Formula; Space group; Case; Method; Remark; Result
Mg₂Hg₂SSe₃; No. 160; -; PET-OMat-S (machine-learned potential); -; "VRH shear modulus G 15.54 GPa; Young's modulus (Voigt–Reuss–Hill average) 41.77 GPa; c11 69.90 GPa; c12 34.20 GPa; c13 29.69 GPa; c33 73.86 GPa"
InBi₂; No. 191; +0.8% uniaxial strain along [1-100]; r²SCAN; -; mean atomic volume 31.3 A^3/atom
SrNiMnGe2; I-4m2; -; MACE-MPA-0 (machine-learned potential); -; ΔEf -0.42 eV atom⁻¹
RbKSc2P2O; I4mm; -; SevenNet-l3i5 (machine-learned potential); -; ΔEf -1.50 eV atom⁻¹
Sr3MoO6; C2/m; -; HSE06; -; "computed lowest direct bandgap 3.851 eV; optical transition energy (median) 9.238 eV"
Mn₅B₂; No. 15; +3% uniaxial strain along [010], other dimensions held; HSE06; doubtful: the result may owe much to the strain of another method's geometry; "density of states N(E) averaged over approximately EF ± 0.4 eV 0.308 states/eV per atom; spin polarisation near the Fermi level -22.32 %; highest spin magnetic moment among all atomic sites 3.231 μB"
ordered In₀.₅Al₀.₅As; No. 156; -; LDA; without LO-TO splitting; ω_max(Γ) 350 cm⁻¹
Pt₃Co₃Ni₄; No. 156; -; MACE-MPA-0 (machine-learned potential); -; K0 217 GPa
BaSbAs; P21/m; -; AM05; doubtful; density of states N(E) averaged over approximately EF ± 0.2 eV 0.319 states/eV per atom
CoCu₅; No. 10; on the lattice of AlCu5; PBEsol; -; "average nearest-neighbor distance 2.527 angstrom; mean Co-site bond distance (CN = 12) 2.554 angstrom"
TiSn₃SSe₇; No. 156; at 2 GPa; LDA; -; mean atomic volume 22.1 A^3/atom
LiGaMn₂O₆; No. 146; spins ferromagnetic; WC; -; CBM effective mass 1.28 m_0